Simulation summary

Task: estimate the LAK on r2SCAN geometries result for an O atom (bonded to 3 Ga; 3.70 Å from the defect) at an O vacancy (charge +2; the missing O was bonded to 2 Ga and 2 Zn; nearest metals Ga at 2.2 Å, Zn at 2.4 Å, Ga at 2.4 Å, Zn at 2.7 Å and Zn at 2.8 Å) in amorphous Ga-Zn oxide (Ga:Zn = 2:1) (remark: such values missed their lab check; a learned potential made the glass).
Answer: C_Q(¹⁷O) 5.07 MHz

Task: estimate the DD-RSH-CAM result for Er_Zn in zinc-blende ZnSe in F-43m, cubic (remark: this method missed its lab check).
Answer: most positive thermodynamically stable charge state 1 e and minimum stable charge q_min 0.00 e